{"formula": "bare (0001)-oriented cobalt surface", "case": "ordered monolayer of the sulfonic acid C18H38O3S (R-SO3H → RSO3* + ½ H2, R = octadecyl), 3.17 molecules per nm², 1 per cell", "xc": "optB88-vdW on rev-vdW-DF2 geometries", "remark": "not checked against measurements; uncertain by about 0.2 μB", "change in the ferromagnetic slab's spin magnetic moment on monolayer formation [μB per molecule]": 0.0}
{"formula": "bare (111)-oriented nickel surface", "case": "ordered monolayer of the thiol C4H10S (R-SH → RS* + ½ H2, R = butyl), 5.5 molecules per nm², 2 per cell", "xc": "optB88-vdW on rev-vdW-DF2 geometries", "remark": "not checked against measurements; uncertain by about 0.2 μB", "change in the ferromagnetic slab's spin magnetic moment on monolayer formation [μB per molecule]": -0.3}